Formula; Space group; Functional; Remark; Energy of mixing ΔE_mix (reference states: MoTe₂ and WTe₂, both in space group P6̄m2) [meV atom⁻¹]
MoW₃Te₈; P6̄m2, #187; HSE06; doubtful: it includes the strain energy of another functional's geometry; -1.123
MoWTe₄; Pmm2, #25; HSE06; doubtful: it includes the strain energy of another functional's geometry; -1.495